Compound  Space group  Case  Functional  Remark  Result
AgMgBeAlTe₄  Pc  -  r2SCAN+rVV10  -  shear modulus G 19 GPa; Young's modulus E 51 GPa
Be₁₁Al₂Si₁₁P₂₄  C2  (110) surface plane  r2SCAN meta-GGA  may be polar  surface formation energy 1.47 J/m2
Fe3C-type Pd₃Si  -  -  DFT (PBEsol)  -  mean atomic volume 14.2 Å³/atom
Na₂Nb₄O₅Cl₂  I4/mmm  (001) surface plane, slab: large  the study of adsorption in BEEF-vdW (on RPBE's structures)  -  Bayesian error estimate for the CO adsorption energy (BEEF-vdW) 0.18 eV
luzonite-type In₀.₂₅Ga₀.₇₅As  -  -  r2SCAN meta-GGA  -  hydrogenic donor ionization energy ED 2.5 meV; effective Bohr radius of a hydrogenic donor 200.3 Å; static permittivity εs in the screened Coulomb potential of a point charge 14.6
Sr₅Nb₂O₁₀  C2  -  r2SCAN+rVV10  -  compression modulus 103 GPa
Gd₁₆MnSi₇O₄₀  P1  -  r2SCAN meta-GGA  the magnetic order is undecided  magnetization M 0.27 μB/atom
LiThCu₄  P6₃mc  -  r2SCAN meta-GGA  -  calculated band-gap energy 0.00 eV
RbZr4O2N3  R3m  -  r2SCAN meta-GGA  -  shear modulus G 96 GPa; Young's modulus E 243 GPa
Cu₂W₄O₁₁Te₂  Immm  -  r2SCAN meta-GGA  -  compression modulus 59 GPa
ordered W₀.₅Mo₀.₅O₃  Pmn2₁  (010) surface plane  HSE06, with the vacuum from r2SCAN+rVV10  -  IP (HSE06) 9.21 eV; depth of the HSE06 conduction band minimum below the vacuum level 6.56 eV
Ca₄Lu₂O₇  R3̄m  -  HSE06 hybrid DFT  -  calculated direct gap Eg^dir 5.75 eV